DFT results

Compound	Space group	Case	Functional	Remark	Result
Co1 Mn4 Ni3 Pd2 Pt2	I4mm, tetragonal	-	LDA	doubtful: it includes the strain energy of another functional's geometry	ΔH_f 0.1 eV per atom
LaYO3	Imma	-	TPSS	-	calculated lowest direct band-gap energy E_dir 3.921 eV
Ir4 Mg1 Sc1	F4̄3m, cubic	-	r²SCAN	without LO-TO splitting	maximum zone-center phonon frequency (no LO-TO splitting) 271 cm^-1
lithium hexafluorostannate	P312, trigonal	-	HSE	-	calculated VBM–CBM gap 7.6 eV
ordered Hf₀.₅Ti₀.₅S₂	C2/m, monoclinic	-	BEEF-vdW	-	ΔH_f -1.5 eV per atom
Ce2 Hf1 O6	P3̄m1, trigonal	-3% [0001] uniaxial strain, lateral dimensions fixed	r²SCAN	-	direction-averaged hole mass m_h (harmonic mean) 1.728 m₀; ΔE vs. the undeformed cell 12.07 meV per atom; uniaxial stress (tension positive) -9.915 GPa
PtCoO₂ delafossite	-	-3% [11̄00] uniaxial strain, lateral dimensions fixed	MACE-MPA-0 (machine-learned potential)	-	ΔE vs. the undeformed cell 7.917 meV per atom; uniaxial stress (tension positive) -8.591 GPa
Mg1 Ni4 Y1	F4̄3m, cubic	-	r²SCAN	-	volume 14 Å^3/atom